orthorhombic ordered PtTe0.5S0.5 (Fmmm); DFT-PBEsol (remark: doubtful: the cell and its end members may not have kept one structure); mixing energy relative to PtS and PtTe in the P42/mmc structure 115.4 meV/atom